Computed values

## Sn on Ga's site with added H near the interface of amorphous Al2O3 on β-Ga2O3(-201), 7.0 Å into the β-Ga2O3 from interface 1
HISS results
remark: one site in one model; shallow levels aren't counted; its depth differs with its charge
stable charge across the gap of β-Ga2O3: 2 e